Simulation summary

monoclinic MoO₆Sr₂W (P2₁/c); r2SCAN+U; energy separation to the next valence band of the same spin 0.61 eV
Ba2YCu2F11 (P32); DFT-r2SCAN; energy separation to the next valence band of the same spin 0.00 eV; energy separation between the spin-up and spin-down valence-band maxima 0.10 eV
cubic Br₆CeFr₂Na (Fm3̄m); r2SCAN+U; energy separation to the next valence band of the same spin 1.44 eV; energy separation between the spin-up and spin-down valence-band maxima 1.45 eV
tetragonal AlNpO₆Rh (P4₂nm); DFT-r2SCAN; energy separation to the next valence band of the same spin 0.00 eV